formula; space group; case; method; remark; result
Cu9Zr2Y; R-3m, no. 166; neutral Cu vacancy defect (site 1 of 3), 36-atom supercell; DFT (PBEsol); -; mean density of states in a window of roughly ±0.4 eV centred on E_F 0.855 states/eV per atom
Sc3AsS2; C2/m, no. 12; -; HISS; -; mean density of states in a window of roughly ±0.4 eV centred on E_F 0.344 states/eV per atom
LaAu4ZnAl2; R-3m; neutral Al-on-Au antisite (4-fold site), 32-atom cell; DFT (PBEsol); -; mean density of states in a window of roughly ±0.4 eV centred on E_F 0.395 states/eV per atom
Cr5W; P-1, no. 2; -; LAK; -; mean density of states in a window of roughly ±0.4 eV centred on E_F 0.608 states/eV per atom
VMoCr2N4; P-6m2, no. 187; Al substituting for Cr, Al doping level: 25%; DFT (PBEsol); -; mean density of states in a window of roughly ±0.4 eV centred on E_F 0.435 states/eV per atom
CrTi3N4; Pmmm, no. 47; neutral N vacancy defect (site 3 of 3), 32-atom supercell; r2SCAN meta-GGA; -; "mean density of states in a window of roughly ±0.4 eV centred on E_F 0.414 states/eV per atom; spin polarization P close to the Fermi level -0.95 %; highest spin moment of any atom 2.553 μB"
Ga5Zn3; R-3m, no. 166; -; HSE06 hybrid DFT; doubtful; mean density of states in a window of roughly ±0.4 eV centred on E_F 0.320 states/eV per atom
Ti2CoCu; P4mm; Nb substituting for Ti (next to 2 Co, 4 Cu and 8 Ti), 1 in 16; r2SCAN meta-GGA; -; "mean density of states in a window of roughly ±0.4 eV centred on E_F 0.804 states/eV per atom; spin polarization P close to the Fermi level -25.52 %; net spin magnetization integrated over the cell 7.917 μB; highest spin moment of any atom 1.456 μB"